Crystal & Case & Method & Remark & E$_B$(Ti 2p3/2) − E$_B$(substrate Ti 2p3/2) [eV] \\
\hline
(001)-oriented anatase TiO$_2$ after surface hydroxylation (4.7 × 10¹⁴ terminal OH groups/cm²) & surface Ti atom (bonded to 5 O, and to F of the adsorbate; 1.3 Å below the adsorbate-free surface's top heavy atom; one of 2 alike) beside reacted F2 (split into 2 × F (on Ti)), coverage 0.78 per nm² & PBEsol ΔSCF on r2SCAN+rVV10 geometries & its lab check passed, but had no case like this; the real surface's full reconstruction is left out; other products may be lower; less sure for a transition metal in a compound & 0.02 \\